{"compound": "C2 Pb3 Si1", "space_group": "P3m1", "method": "DFT (LDA)", "remark": "doubtful: it includes the strain energy of another functional's geometry", "formation energy [eV/atom]": 0.6}
{"compound": "C6 Si5 Sn1", "space_group": "P3m1", "method": "DFT-PBE", "remark": "doubtful: it includes the strain energy of another functional's geometry", "formation energy [eV/atom]": 0.0}
{"compound": "Al1 As6 B5", "space_group": "Amm2", "method": "rev-vdW-DF2", "remark": "doubtful: it includes the strain energy of another functional's geometry", "formation energy [eV/atom]": 0.5}
{"compound": "Pb1 S1 Se1 Zn1", "space_group": "R3m", "method": "DFT-PBEsol", "formation energy [eV/atom]": -0.5}
{"compound": "Al2 C4 Mo3 Ti3", "space_group": "P-3m1", "method": "DFT-PBEsol", "formation energy [eV/atom]": -0.6}
{"compound": "Ba2 O6 Pb1 Ti1", "space_group": "P4/mmm", "method": "DFT-PBE", "remark": "doubtful: it includes the strain energy of another functional's geometry", "formation energy [eV/atom]": -2.4}
{"compound": "Bi1 Ge2 Sb1 Se5", "space_group": "P3m1", "method": "rev-vdW-DF2", "formation energy [eV/atom]": -0.3}
{"compound": "As6 In7 Sb1", "space_group": "I-4m2", "method": "DFT-PBEsol", "formation energy [eV/atom]": -0.2}
{"compound": "CoNi3Al4", "space_group": "Pm", "method": "DFT-PBE", "formation energy [eV/atom]": -0.5}
{"compound": "Li2 Nb1 O6 Ta1", "space_group": "R3", "method": "DFT (LDA)", "formation energy [eV/atom]": -3.0}
{"compound": "O2 Ti1", "space_group": "P6_222", "method": "DFT (LDA)", "formation energy [eV/atom]": -3.2, "observed": "O2 Ti1 (tetragonal (γ)): formation enthalpy = -944 kJ/mol (298 K)"}
{"compound": "Bi1 S3", "space_group": "R3m", "method": "PBE+D3(BJ)", "formation energy [eV/atom]": 0.1}
{"compound": "B1 In2 N6 Sc3", "space_group": "P3m1", "method": "DFT-PBEsol", "formation energy [eV/atom]": -0.7}
{"compound": "C1 Mo1 N3 Ta1 V2", "space_group": "P3m1", "method": "vdW-DF", "remark": "doubtful: it includes the strain energy of another functional's geometry", "formation energy [eV/atom]": -0.8}
{"compound": "Nb3 Si2 W1", "space_group": "C2", "method": "DFT-PBE", "formation energy [eV/atom]": -0.5}
{"compound": "zinc-blende BP", "space_group": "F-43m", "method": "PET-OMat-S (machine-learned potential)", "formation energy [eV/atom]": -0.4, "observed": "formation enthalpy = -0.598 eV/atom (cubic, 298 K)"}